{"compound": "15R-SiC", "space_group": "R3m", "system": "N substituting for C (site 1 of 5), 1 in 20", "method": "PBEsol", "remark": "doubtful", "substitution energy E_sub [eV]": -0.57}
{"compound": "Ge₄Si", "space_group": "No. 12", "system": "(001) slab, film thickness: 5.5 Å, termination: H", "method": "PET-OMAD-S (machine-learned potential)", "surface formation energy with respect to the bulk and H₂ molecules [J/m²]": 0.455}
{"compound": "ScInGa2O6", "space_group": "R3", "method": "LDA", "formation energy referenced to the R3 phases of ScIn₃O₆ and ScGa₃O₆ [meV atom⁻¹]": 8.430}
{"compound": "rocksalt LaSe", "space_group": "No. 225", "system": "(110) slab, thickness t = 12.8 Å", "method": "r²SCAN", "surface energy σ [J/m²]": 0.94}